DFT results

Within GGA-PBE, ReSc$_{3}$ (space group No. 225) is found to have a magnetic moment of 0.00 μB/atom.
+0.33%-strained Si with Al doping of 1 × 10¹⁵ cm⁻³ was studied in effective-mass theory with HSE06 parameters and dopant level, in ionisation statistics, where its freeze-out temperature equals 80.5 K.
Within VASP (mBJ), a 1 µm, 1×10¹⁵ cm⁻³ doped AlAs layer is found to have a breakdown voltage of 50.6 V and an electrons' ionisation threshold of 3.51 eV.
Within GGA-PBEsol, Ga$_{2}$Sr (space group No. 74) is found to have a formation energy of -0.52 eV/atom.
Within r²SCAN, BeO$_{5}$Si$_{2}$ (space group No. 37) is found to have a density of 2.61 g/cm³, an energy above competing phases of 29 meV/atom and a cohesive energy of 6.41 eV/atom.
Within r²SCAN, LiO$_{4}$RbW (space group No. 82) is found to have a formation energy of -2.40 eV/atom.
Within r2SCAN+rVV10, IRhTe (space group No. 59) is found to have a magnetic moment of 0.00 μB/atom.
Cu$_{5}$K$_{2}$Te$_{5}$ (space group No. 63) (element: Cu, temperature: 600, vacancies: 0) was studied in PET-MAD corrected by r2SCAN+rVV10, by classical dynamics, where its activation energy of Cu's diffusion in the perfect crystal, in dynamics under a potential corrected by DFT equals 1.04 eV.
Within r2SCAN+rVV10, the (11-20) surface of BaBePH (space group P3m1) is found to have a surface energy of 0.72 J/m2.
Within GGA-PBE, the (112) surface of ThNi2Si2 (space group I4/mmm) (no spin) is found to have a work function of 4.06 eV.
F$_{6}$Pb$_{2}$Sn (space group No. 63) was studied in r2SCAN+rVV10, where its magnetic moment equals 0.00 μB/atom.
Ba2Y2Pd3Au (space group Pmm2) was studied in r²SCAN, where its formation energy equals -0.73 eV/atom.
CsHf$_{2}$InO$_{6}$ (space group No. 2) was studied in r2SCAN+rVV10, where its formation energy equals -3.00 eV/atom.
AsCdS$_{3}$Tl (space group No. 31) was studied in r2SCAN+rVV10, where its density equals 5.00 g/cm³, its energy above competing phases equals 38 meV/atom and its cohesive energy equals 3.11 eV/atom.
InIrTh (space group No. 189) was studied in r²SCAN, where its density equals 13.14 g/cm³, its energy above competing phases equals -70 meV/atom, its cohesive energy equals 6.03 eV/atom and its states at Fermi level equals 0.60 per eV per atom.
AgHg (space group No. 51) was studied in r²SCAN, where its calculated band gap equals 0.00 eV.